Computed values

compound; space group; case; method; remark; shortest Se nearest-neighbour distance [Å]; maximum distance from Se to its first-shell neighbors [Å]
Hf2TiS5Se; Cm; -; r2SCAN+D3(BJ); -; 2.580; 2.646
ordered Nb2CSe0.5S0.5Te; Cm; -; r2SCAN+D3(BJ); -; 2.609; 2.616
Ba2PbSnSe3S; Pm; -; GGA-PBEsol; -; 2.893; 3.262
ordered CsCuTe0.75Se0.25; Cm; -; r²SCAN; -; 2.270; 2.270
ordered Zr0.75Ti0.25Se0.5Te1.5; P2/m; -; r2SCAN+D3(BJ); -; 2.675; 2.714
RbMoSeO6; P312; +3% axial strain along [11-20] at fixed cross-section; r²SCAN; doubtful; 1.834; 1.944
ordered CuIn0.5Ga0.5SeTe; C2; -; r²SCAN; -; 2.423; 2.645
Hf3Se4Te2; C2/m; -; r2SCAN+D3(BJ); -; 2.664; 2.676